Calculated properties

With PBEsol, we obtain for the Ta2VSi6(001) surface in C222 (13.0 Å film) a DOS within ~0.2 eV of EF of 0.686 states/eV per atom.
Calculations on Ni2Cu3 in C2/m with r2SCAN+rVV10 yield a DOS within ~0.2 eV of EF of 0.749 states/eV per atom.
With LDA, we obtain for the (110) surface of MnAuZn2 in P4/mmm (7.8 Å film) a DOS within ~0.2 eV of EF of 0.589 states/eV per atom, a spin polarisation in the vicinity of the Fermi level of -37.72 % and a maximum spin magnetic moment on a single atom of 3.527 μ_B.
With PBEsol, we obtain for Fe4Co in R-3m (remark: doubtful) a DOS within ~0.2 eV of EF of 1.655 states/eV per atom.